Calculated properties

Compound; Symmetry; System; Method; V/N [Å^3/atom]
HfZrO4 (hafnium zirconate); P21/m, No. 11; -1% [100] uniaxial strain; DFT-PBEsol; 10.9
Pb2SSe; R-3m; -; DFT-r2SCAN; 27.8